| formula | symmetry | functional | width of hyperbolic range [eV] | mean interband ε2 from 800 to 2500 nm |
|---|---|---|---|---|
| hexagonal Ti<sub>3</sub>C<sub>2</sub>Sb | P6<sub>3</sub>/mmc, #194 | DFT-r2SCAN | 0.00 | 37 |
| Sr7Nb6O21 | R-3 | DFT-r2SCAN | 0.29 | 6.5 |
| orthorhombic CaLaPtAg | Amm2, #38 | DFT-r2SCAN | 0.00 | 31 |
| orthorhombic NiRuZnGe | Pmmm, #47 | DFT-r2SCAN | 0.00 | 24 |
| tetragonal Y<sub>5</sub>BS<sub>4</sub> | I4/m, #87 | DFT-r2SCAN | 0.00 | 6.8 |
| Sr3Zn2Al7 | R-3m | DFT-r2SCAN | 0.00 | 45 |
| tetragonal LaIrGeO | P4/nmm, #129 | DFT-r2SCAN | 0.38 | 3.7 |
| hexagonal YbCuGe | P6<sub>3</sub>/mmc, #194 | DFT-r2SCAN | 0.00 | 32 |
| monoclinic TiV<sub>2</sub>Mo<sub>6</sub> | C2/m, #12 | DFT-r2SCAN | 0.00 | 60 |
| tetragonal Ca<sub>5</sub>ZnGa<sub>4</sub> | P4/mmm, #123 | DFT-r2SCAN | 0.00 | 21 |
| tetragonal CaLa<sub>3</sub>Au<sub>4</sub> | I4/mmm, #139 | DFT-r2SCAN | 0.00 | 27 |
| CaPtIn2 | Cmcm | DFT-r2SCAN | 0.00 | 23 |
| monoclinic NiCuSn<sub>2</sub> | P2<sub>1</sub>/m, #11 | DFT-r2SCAN | 0.00 | 52 |
| orthorhombic Y<sub>2</sub>CuSn | Amm2, #38 | DFT-r2SCAN | 0.00 | 24 |
| MgHfIr2 | P4/mmm | DFT-r2SCAN | 0.00 | 37 |
| tetragonal NiRhO<sub>4</sub> | I4<sub>1</sub>md, #109 | r2SCAN+U | 0.00 | 26 |
| orthorhombic Th<sub>2</sub>CoC | Cmcm, #63 | DFT-r2SCAN | 0.02 | 38 |
| tetragonal Mg<sub>4</sub>Rh<sub>5</sub>Ge | P4/mmm, #123 | DFT-r2SCAN | 0.00 | 29 |
| SrAg3In2 | P63/mmc | DFT-r2SCAN | 0.05 | 30 |
| Sc4TiN5 | I4/mmm | DFT-r2SCAN | 0.00 | 6.5 |
| ErFe4B | P6/mmm | DFT-r2SCAN | 0.00 | 39 |
| rhombohedral Mn<sub>2</sub>Pd<sub>4</sub>AlSn | R-3m, #166 | DFT-r2SCAN | 0.00 | 26 |
| hexagonal Ni<sub>2</sub>In | P6<sub>3</sub>/mmc, #194 | DFT-r2SCAN | 0.00 | 41 |
| Sc2WFe3 | P63/mmc | DFT-r2SCAN | 0.00 | 45 |
| Mg2Rh2Ga3 | C2/m | DFT-r2SCAN | 0.00 | 37 |
| orthorhombic ZrNb<sub>5</sub> | Cmmm, #65 | DFT-r2SCAN | 0.00 | 43 |
| orthorhombic Ba<sub>4</sub>NiZn<sub>3</sub> | Pmm2, #25 | DFT-r2SCAN | 0.00 | 33 |
| orthorhombic NiSc<sub>6</sub>S<sub>4</sub> | Cmcm, #63 | DFT-r2SCAN | 0.00 | 33 |
| tetragonal ScZrAl | I4mm, #107 | DFT-r2SCAN | 0.00 | 38 |
| orthorhombic Tb<sub>2</sub>Ni<sub>2</sub>Al | Immm, #71 | DFT-r2SCAN | 0.00 | 39 |
| rhombohedral KCu<sub>4</sub>As<sub>2</sub> | R-3m, #166 | DFT-r2SCAN | 1.02 | 6.1 |
| trigonal NiZnSb<sub>2</sub> | P-3m1, #164 | DFT-r2SCAN | 0.00 | 53 |